Computed values

HSE predicts that tetragonal PbLa2Te4 (space group I-42d) has a net magnetic moment μ of 0.00 Bohr magnetons per atom.
r²SCAN gives SrCaPrSbO6 (space group P-1) (remark: 4f moments left out) a net magnetic moment μ of 0.00 Bohr magnetons per atom.
r2SCAN+U predicts that monoclinic Na4NiSb2O8 (space group P21/c) (remark: the magnetic order is undecided) has a net magnetic moment μ of 0.13 Bohr magnetons per atom.
r²SCAN gives PbIn2O5 (space group Cmcm) a net magnetic moment μ of 0.00 Bohr magnetons per atom.
r²SCAN gives Ca3Au7Sn2Ge2 (space group Imm2) a net magnetic moment μ of 0.00 Bohr magnetons per atom.
r²SCAN predicts that orthorhombic Ca3Hf2O7 (space group Cmc21) has a net magnetic moment μ of 0.00 Bohr magnetons per atom.
r2SCAN+rVV10 predicts that monoclinic Pb3(BO3)2 (space group C2/m) has a net magnetic moment μ of 0.00 Bohr magnetons per atom.
r²SCAN predicts that La4O4S3 (space group Amm2) has a net magnetic moment μ of 0.00 Bohr magnetons per atom.
r²SCAN predicts that Na6Ba2Mg (space group C2/m) has a net magnetic moment μ of 0.00 Bohr magnetons per atom.
r²SCAN gives monoclinic BeSnAsP (space group Cc) a net magnetic moment μ of 0.00 Bohr magnetons per atom.
HSE06+D3 gives NH4CdCl3-type rubidium lead iodide a net magnetic moment μ of 0.00 Bohr magnetons per atom.
HSE06+D3 gives tetragonal AgAlTe2 (silver aluminum telluride) (space group I-42d) a net magnetic moment μ of 0.00 Bohr magnetons per atom.